{"compound": "orthorhombic ordered Cd0.6Mg0.4Te", "space_group": "Imm2", "method": "r²SCAN", "min. optical phonon freq. at Γ (imag. as negative) [cm^-1]": 30.67, "direction-averaged lattice contribution to the thermal conductivity at 300 K [W m-1 K-1]": 4.355, "isotopically pure lattice thermal conductivity κ_pure at 300 K, averaged over x, y and z [W m-1 K-1]": 4.429}
{"compound": "TaMo7", "space_group": "I4/mmm", "method": "r²SCAN", "electron-phonon resistivity at 300 K [uOhm cm]": 5.6}
{"compound": "monoclinic GaNbO4", "space_group": "C2/m", "method": "PET-MAD-S 1.6 (machine-learned potential)", "remark": "without LO-TO splitting", "ω_max(Γ) [cm^-1]": 894}
{"compound": "rhombohedral C4Si3Ta", "space_group": "R3m", "method": "GFN1-xTB (tight binding)", "average DOS within approximately ±0.2 eV of the Fermi level [states/eV per atom]": 0.407}
{"compound": "monoclinic ordered Cs0.5Rb0.5I0.25Br0.75", "space_group": "Cm", "method": "GGA-PBEsol", "volume [Å³ per atom]": 45.1}
{"compound": "LaCoPoO6", "space_group": "P312", "method": "GGA-PBEsol", "volume [Å³ per atom]": 13.5}
{"compound": "orthorhombic Ir5Ti", "space_group": "Cmmm", "method": "r²SCAN", "lattice parameter a [Å]": 3.839, "cell parameter along the b axis [Å]": 11.61, "c lattice constant [Å]": 3.845, "density [g/cm³]": 19.56, "average nearest-neighbour interatomic distance [Å]": 2.706}
{"compound": "MgGeTe2", "space_group": "R-3m", "method": "WC", "computed lowest direct band-gap energy E_dir [eV]": 1.251}
{"compound": "V6PtAl", "space_group": "Pm-3", "method": "optPBE-vdW", "volume [Å³ per atom]": 13.9}
{"compound": "monoclinic Al2CCa6", "space_group": "C2/m", "system": "at the lattice parameters of Ca6Al2O", "method": "HSE", "computed bandgap energy [eV]": 0.00}
{"compound": "BeMgZn2S4", "space_group": "P-42m", "system": "-0.5% biaxial strain in the (100) plane", "method": "MS1", "E(ε) − E(0) [meV atom⁻¹]": 0.384, "average in-plane stress (σxx + σyy)/2 (tensile > 0) [GPa]": -0.584}
{"compound": "Al3Zr", "space_group": "P4/mmm", "experiment": "Al3Zr (I4/mmm): density 4.098 g/cm³ (X-ray density)", "method": "r²SCAN", "density [g/cm³]": 4.024, "average nearest-neighbour interatomic distance [Å]": 2.889, "lattice parameter a [Å]": 2.889, "c lattice constant [Å]": 8.510, "Al-site bond length averaged over the 12 nearest neighbours [Å]": 2.918}